DFT results

crystal	case	method	remark	¹¹⁵In Fermi contact hyperfine coupling [MHz]	¹¹⁵In HFCC (smallest-magnitude principal component) [MHz]	¹¹⁵In HFCC (intermediate-magnitude principal component) [MHz]	principal hyperfine parameter A$_{ii}$ of ¹¹⁵In (largest in magnitude) [MHz]
amorphous InGaZnO$_{4}$	In atom (neighbours O at 2.10, 2.10, 2.12, 2.22 and 2.33 Å; nearest metal Zn at 2.95 Å; 2.51 Å from the defect) at an O vacancy (charge +1; the missing O was bonded to 1 In and 3 Ga; nearest metals Ga at 2.0 Å, Ga at 2.3 Å, Ga at 2.4 Å, In at 2.5 Å and Ga at 3.7 Å)	HSE06 on r²SCAN geometries	not checked against measurements; a learned potential made the glass; it may ionize in a larger cell; this method's Ga and In couplings were 30 to 70% too small in two measured radicals; the isotropic part lacks core polarization; this form is never the stable one in HSE06	121	117	118	129